Task: estimate the DFT-PBEsol result for monoclinic Cu₂CdGeSeS₃ (space group Cm, monoclinic) (remark: doubtful: the gap is so narrow that the bands may be inverted).
Answer: electron band mass 0.05 mₑ

Task: estimate the r2SCAN+SOC result for B-site Se (Se_B) in AlB2-type yttrium diboride (on 1 of 36 sublattice sites).
Answer: substitution energy 0.0 eV

Task: estimate the DFT-PBEsol result for the (112̄0) face of trigonal Co₂AgAl (space group P3m1, trigonal) (6.7 Å slab).
Answer: theoretical E_g 0.0 eV

Q: What does MACE-MPA-0 (machine-learned potential) give for Ti2CrCN2 (space group Immm)?
A: The lowest optical phonon frequency at Γ (imaginary shown as negative) is 161.8 1/cm.

Task: estimate the DFT-r2SCAN result for a neutral Cu antisite on the Zr site (Cu_Zr) in orthorhombic CuMnZrS₄ (space group Imma, orthorhombic) (28-atom host supercell).
Answer: density of states within about 0.4 eV of the Fermi energy 0.354 states/eV per atom, spin polarisation in the vicinity of the Fermi level 73.45 %, total spin moment m_s of the cell 13 Bohr magnetons and largest single-site spin moment (m_max) 3.810 Bohr magnetons

Q: What does DFT-r2SCAN give for a neutral Se antisite on the S site (Se_S) (site 2 of 4) in trigonal ordered Hg₀.₂₅Zn₀.₇₅S₀.₅Se₀.₅ (space group P3m1, trigonal) (supercell size: 48 atoms, reference: pure elements)?
A: The ΔE_f is 0.2 eV.

Task: estimate the SevenNet-l3i5 (machine-learned potential) result for the (001) surface of Mg2CuAs2O8 (space group P-1) (6.2 Å film).
Answer: γ_surf 0.3 J/m2

Q: What does PET-OMat-S (machine-learned potential) give for a neutral Te vacancy (site 3 of 4) in Mo3VSe4Te4 (space group P3m1) (36-atom cell, from the pure elements) (remark: doubtful: it includes the strain energy of another functional's geometry)?
A: The ΔE_f is 2.4 eV.